r2SCAN+rVV10 gives CaCrF6 (R-3) a formation energy of -3.35 eV/atom. TM gives V2ZrPd4Ge2Si2 (Immm) (remark: doubtful: it includes the strain energy of another functional's geometry) a formation energy of -0.62 eV/atom. r2SCAN meta-GGA gives SrZrTeO6 (P312) a formation energy of -2.60 eV/atom. DFT (PBEsol) gives Ni3Ga (I4/mmm) a formation energy of -0.30 eV/atom. DFT-LDA predicts that W3ReO12 (Cm) (remark: doubtful: it includes the strain energy of another functional's geometry) has a formation energy of -2.39 eV/atom. PET-OMat-S (machine-learned potential) gives Co6AgRu2Al6 (Fmmm) a formation energy of -0.35 eV/atom. PET-OMat-S (machine-learned potential) predicts that Na2SiSTe2 (I4mm) has a formation energy of -0.52 eV/atom. r2SCAN meta-GGA gives YTaGa (P4/nmm) a formation energy of -0.44 eV/atom. PET-OMat-S (machine-learned potential) gives PtZn2Si (P63/mmc) a formation energy of -0.33 eV/atom. DFT (PBEsol) gives Co3Au3Sn2 (Pm) a formation energy of 0.11 eV/atom. DFT-LDA gives Li2CdGeSe3Te (Cm) (remark: doubtful: it includes the strain energy of another functional's geometry) a formation energy of -0.65 eV/atom. As measured, WO2 (P21/c) has a formation enthalpy of -134 kcal/mol. DFT-LDA gives WO2 (I41/amd) a formation energy of -2.26 eV/atom. HSE06 hybrid DFT predicts that Ir4ZnGa3 (P4/mmm) (remark: doubtful: it includes the strain energy of another functional's geometry) has a formation energy of -0.60 eV/atom. MACE-MPA-0+D3(BJ) (machine-learned potential) gives LiZn2GaS4 (I-42m) a formation energy of -1.01 eV/atom. r2SCAN meta-GGA predicts that Au6Ni5 (Immm) has a formation energy of 0.14 eV/atom. MS-PBEl gives La4GeAsSe2 (Imma) (Imma order with 62% unlike pairs) (remark: doubtful: it includes the strain energy of another functional's geometry) a formation energy of -1.70 eV/atom.